{"formula": "SnAg2Mg", "sg": "P4/mmm, tetragonal", "case": "C(i)⁰ defect, 32-atom supercell, elemental reference states", "xc": "optB88-vdW", "remark": "doubtful: it includes the strain energy of another functional's geometry", "formation enthalpy [eV]": 3.24}
{"formula": "MnMgLi2F6", "sg": "R3, rhombohedral", "case": "Mg(Mn)⁰ defect, 40-atom supercell, elemental reference states", "xc": "r2SCAN+rVV10", "formation enthalpy [eV]": -2.80}